Within r2SCAN+rVV10, an argon interstitial defect in cubic Mg3CdTe4 (space group P-43m) (an ordered alloy) is found to have a Bader charge of the Ar atom (defect charge 0) of -0.17 e.